DFT results

## Nb₂W₄Ta in Fmm2, no. 42
SCAN results
calculated E_gap: 0.00 eV

## Ba₂SnPbHf₄O₁₂ in Pmm2, no. 25
HSE06@PBE results
calculated E_gap: 4.29 eV

## InGaSb₂, (112̄0) thin film, t ≈ 9 Å, outermost Sb atoms replaced with As
revTPSS results
calculated E_gap: 1.06 eV

## ScNbSi₂ in Pmc2₁, no. 26, (0 1 0) facet, t_film = 15.6 Å
DFT-PBE results
calculated E_gap: 0.00 eV